Computed values

[r2SCAN+rVV10] AgSn2Se3S [No. 166]: Ag 4d orbital occupancy per atom = 9.8, centroid of the occupied Ag 4d PDOS (EF = 0) = -4.41 eV, Sn 5s orbital occupancy per atom = 1.4, centroid of the occupied Sn 5s PDOS (EF = 0) = -7.81 eV, Sn 5p orbital occupancy per atom = 1.9, Se 4p orbital occupancy per atom = 4.5
[r2SCAN+rVV10] ordered MnTe0.5Se1.5 [No. 6]: Se 4p orbital occupancy per atom = 4.6, centroid of the occupied Se 4p PDOS (EF = 0) = -3.22 eV